First-principles data

At the HSE06@PBE level, monoclinic ordered MoS0.5SeTe0.5 (Pm) shows a calculated electronic band gap of 1.1 eV. According to GGA-PBE, orthorhombic ordered In0.5Al0.5P0.5As0.5 (Pmm2) ((001) biaxial strain, ε = -1.5%) has a calculated minimum vertical band gap of 1.123 eV.